{"formula": "amorphous oxide with a metal composition of In:Ga:Zn = 1:1:4", "case": "In atom (neighbours O at 2.07, 2.10, 2.15, 2.21 and 2.21 Å; nearest metal Zn at 3.04 Å), sample 2, generated by quenching, no defect introduced", "xc": "HSE06 ΔSCF on r2SCAN geometries", "remark": "not checked against measurements; a learned potential made the glass", "core-electron binding energy shift ΔCEBE of In 3d from the In mean in the defect-free film [eV]": 0.12}
{"formula": "the gas-phase dissociative ionization e⁻ + Al(iPr)Cl → Al(iPr) + Cl⁺ + 2 e⁻", "xc": "r2SCAN-D4//ωB97X-D3(BJ)", "remark": "not checked against measurements", "0 K thermochemical threshold energy [eV]": 17.05}
{"formula": "CH₂OH(a) → CHOH(a) + H(a) on the W(110) facet", "xc": "optB88-vdW//rev-vdW-DF2", "remark": "not checked against measurements", "reaction energy E_rxn, non-interacting separate adsorbates [eV]": -0.27}
{"formula": "amorphous In₂O₃ (a-In₂O₃)", "case": "In atom (neighbours O at 2.08, 2.11, 2.11, 2.15 and 2.21 Å; nearest metal In at 3.12 Å; 2.4 Å from the defect) at interstitial H (charge +1; as a hydroxyl; nearest metals In at 2.4 Å, In at 2.4 Å, In at 2.8 Å, In at 2.9 Å and In at 3.3 Å)", "xc": "HSE06 on r2SCAN geometries", "remark": "such values missed their lab check, which had only other elements; a learned potential made the glass", "QCC C_Q for In-115 [MHz]": 291, "asymmetry ηQ of the quadrupole coupling tensor": 0.55}
{"formula": "cubic Pd", "sg": "Fm3̄m", "case": "fully relaxed (111)[112̄] shear deformation", "xc": "PBEsol", "remark": "the same calculation in r2SCAN missed its lab check", "ideal shear strength τ_max (first peak of true stress vs. strain) [GPa]": 2.37}
{"formula": "Ru(0001)-p(2×2)-O (θ = 1/4, hcp sites)", "case": "C atom (bonded to 2 H, C and Ru, and to Ru of the surface) of intact adsorbed (2,4-dimethylpentadienyl)(ethylcyclopentadienyl)ruthenium, adsorbate coverage of 0.99 per nm²", "xc": "RPBE ΔSCF on r2SCAN+rVV10 geometries", "remark": "its lab check passed, but had no case like this", "BE(C 1s) relative to the Fermi edge with single-line experimental calibration [eV]": 284.10}
{"formula": "pristine Cu(111)", "case": "surface Cu atom (bonded to 9 Cu, and to Cl of the adsorbate; 0.1 Å above the adsorbate-free surface's top heavy atom; one of 2 alike) beside intact adsorbed MoO2Cl2, adsorbate coverage of 1.14 per nm²", "xc": "RPBE ΔSCF on r2SCAN+rVV10 geometries", "remark": "its lab check passed, but had no case like this; partly dissociated, with a bond stretched by over 18%; at best metastable, as a reacted form is lower", "BE(Cu 2p3/2) relative to the Fermi edge with single-line experimental calibration [eV]": 932.55, "XPS chemical shift of Cu 2p3/2 from the substrate component [eV]": -0.26}
{"formula": "H₂ on an amorphous HfO₂ film surface with [OH] = 6.7 nm⁻²", "case": "molecularly adsorbed at 0.84 per nm²", "xc": "r2SCAN+rVV10", "remark": "one small patch, and a learned potential made the glass", "minimum non-bonding separation of adsorbate H from surface Hf [Å]": 2.81, "largest change in hydrogen-hydrogen bond length on adsorption [Å]": 0.007}
{"formula": "BH2F adsorbed on Mo(321)", "xc": "detailed balance with unit sticking on RPBE//rev-vdW-DF2", "remark": "the same calculation in rev-vdW-DF2 missed its lab check on binding energies", "log10(k_des/s⁻¹) at 200 °C": 2.1, "log10(k_des/s⁻¹) at 300 °C": 4.6, "log10(k_des/s⁻¹) at 400 °C": 6.4}
{"formula": "bare alpha-Al₂O₃ (0001)", "case": "surface O atom (bonded to 2 Al, and to W of the adsorbate; 0.6 Å above the adsorbate-free surface's top heavy atom) beside intact adsorbed WF6, adsorbate coverage of 0.73 per nm²", "xc": "PBEsol ΔSCF on r2SCAN+rVV10 geometries", "remark": "its lab check passed, but had no case like this; partly dissociated, with a bond stretched by over 18%; at best metastable, as a reacted form is lower; a bond of the surface opens; less sure, as electrons probably drifted into a level that the hole pulls down", "oxygen 1s ionisation energy referred to the adsorbate-free surface's vacuum level after calibration against a single measured line [eV]": 537.23, "XPS chemical shift of O 1s from the substrate component [eV]": 1.77}
{"formula": "amorphous Si3N4 with 4.3 NH2 and 4.3 NH per nm²", "case": "reaction N-H* + SiH3Cl → N-SiH3* + HCl, 1.16 nm² cell, gas at 10 Pa", "xc": "transition-state theory on optB88-vdW//r2SCAN+rVV10", "remark": "not checked against measurements; its edge-sharing tetrahedra may be unusually reactive; one patch of a glass that a learned potential made; the adsorbed by-product has given its proton to another atom; the slab has a lower form", "kB T² d ln k_des/dT for the gaseous product at 250 °C [eV]": 0.93, "common logarithm of k_des in s⁻¹ for the volatile product at 250 °C": 7.4}
{"formula": "near-interfacial V_O in an amorphous Al₂O₃/SiO₂ bilayer, both layers amorphous", "case": "3.7 Å into a-Al₂O₃ from interface 1, 3 Al neighbors (EF = E_VBM of a-Al₂O₃, μ set by O₂ molecules)", "xc": "HISS", "remark": "one site in one model; not checked against measurements", "ΔEf, charge state +1 [eV]": 3.45, "ΔEf, charge state 0 [eV]": 6.70}
{"formula": "InGaZnO4", "sg": "P2/m", "case": "S on O's site, with its cations ordered, on the O site with 3 In + 1 Zn neighbours at a mean 2.12 Å, net spin 0 μB at charge +4 and 1 μB at charge +3", "xc": "HISS", "remark": "it has rearranged away from the named sites; one charge is never the lowest (negative U); an unsure charge correction; from an extrapolated curve; such barriers missed their lab check, and real ones can be far lower", "ΔEb for electron capture, q = +4 (classical, from potential energy curves along the configuration coordinate) [eV]": 0.17, "ΔEb for e⁻ capture (Marcus), initial charge state +4 [eV]": 0.18, "activation barrier for capture of a hole at charge +3, Marcus model [eV]": 0.00}
{"formula": "alpha-quartz SiO₂", "sg": "P3₂21", "case": "interstitial Na (Naᵢ), total spin moment of 1 μB in the 0 charge state and 0 μB in the -1 charge state, with a metastable structure in the 0 charge state", "xc": "DD-r2SCAN", "remark": "one charge is never the lowest (negative U); such values missed their lab check", "full width at half maximum of the emission band at 0 K for electron capture at charge 0 [eV]": 0.54, "PL FWHM (0 K, hole capture, initial charge -1) [eV]": 0.68}
{"formula": "zinc-blende Si₀.₅Ge₀.₅", "case": "missing Si atom (v_Si), ordered-alloy cell, N↑ − N↓ equivalent to 1 μB with defect charge +1 and 0 μB with defect charge 0", "xc": "HISS", "remark": "the spin is unsure; a lower electronic state was found; the carrier changes its orbital on the way; such barriers missed their lab check, and real ones can be far lower", "ΔEb for e⁻ capture (Marcus), initial charge state +1 [eV]": 0.19, "activation barrier for capture of a hole at charge 0, Marcus model [eV]": 0.00}
{"formula": "O vacancy near the interface between amorphous Al₂O₃ and bixbyite In₂O₃(001), Al₂O₃ on top", "case": "7.3 Å into the bixbyite In2O3 from interface 1, at a site bonded to 4 In", "xc": "HSE06", "remark": "one site in one model", "spin-only total magnetic moment of the supercell, charge state +1 [Bohr magnetons]": 1, "closest In–In distance across the vacancy at charge +1 [Å]": 3.52, "maximum Hirshfeld spin moment on a single atom (In), charge state +1 [Bohr magnetons]": 0.16}